Computed values

compound	symmetry	experiment	theory	formation energy [eV atom⁻¹]
orthorhombic As2O5	-	formation enthalpy = -924.9 kJ/mol	r²SCAN	-1.21
tetragonal Rb2SrO4Ne	I-42d, tetragonal	-	r²SCAN	-1.35
RbAuSb	Cmcm	-	r²SCAN	-0.52
orthorhombic AlZnBa	Imm2, orthorhombic	-	r²SCAN	-0.23
orthorhombic Ti7Cl16	Pnnm, orthorhombic	-	r2SCAN+rVV10	-1.93
La4CdPb	P-6m2	-	r²SCAN	-0.44
trigonal Be2YbN2	P-3m1, trigonal	-	r²SCAN	-1.20
tetragonal BaAg2GeS4	I-42m, tetragonal	-	r²SCAN	-0.93
cubic Tl2RbSbF6	Fm-3m, cubic	-	r2SCAN+rVV10	-2.23
rhombohedral RuPtF6	R-3, rhombohedral	-	r²SCAN	-1.58
monoclinic Pd2CuF6	P21/c, monoclinic	-	r²SCAN	-1.53
monoclinic Ni2Sr3O6	C2/m, monoclinic	-	r2SCAN+U	-2.16
monoclinic Mn5Mg2O12	P2/m, monoclinic	-	r2SCAN+U	-2.06
monoclinic Be2Ca2AsP3	Pm, monoclinic	-	r²SCAN	-0.84
orthorhombic LuCa3GeSi5	Amm2, orthorhombic	-	r²SCAN	-0.52
tetragonal AgLiO2	P42/mmc, tetragonal	-	r²SCAN	-0.90